Computed values

Calculations on a Sb-for-Hf substitution (SbHf) in 1T-hafnium(IV) selenide in #164 (on 1 of 9 sublattice sites) with LDA (remark: doubtful: it includes the strain energy of another functional's geometry) yield a substitutional energy of 3.9 eV. With r2SCAN+rVV10, we obtain for a Se-for-N substitution (SeN) (next to 1 C) in cobalt(II) dicyanamide in #58 (on 1 of 24 sublattice sites) (remark: doubtful: it includes the strain energy of another functional's geometry) a substitutional energy of 2.3 eV. Calculations on Zr substituting for Ta (site 2 of 2) in SrTa4O11 in P6322 (1 in 8) with HSE06 (remark: doubtful) yield a substitutional energy of 1.4 eV. Calculations on Bi substituting for Si (6-fold site) in BaSi4O9 in P-6c2 (1 in 8) with r2SCAN (remark: doubtful: two programs disagree under PBEsol) yield a substitutional energy of 6.8 eV. Calculations on K substituting for Sr in SrSc2O4 in Cmcm (1 in 6) with MACE-MPA-0 (machine-learned potential) yield a substitutional energy of 3.2 eV. With SOGGA, we obtain for an Ir-for-Cu substitution (IrCu) in spinel GeCu<sub>2</sub>O<sub>4</sub> in #141 (on 1 of 8 sublattice sites) (remark: doubtful: it includes the strain energy of another functional's geometry) a substitutional energy of 2.3 eV. With PBEsol, we obtain for a Ba-for-Y substitution (BaY) in yttrium hexaboride in #221 (on 1 of 4 sublattice sites) a substitutional energy of -0.3 eV. Calculations on Sn substituting for Pb (site 1 of 8) in Pb8S3Se3Te2 in Pm (1 in 16) with LDA (remark: doubtful: it includes the strain energy of another functional's geometry) yield a substitutional energy of 0.3 eV.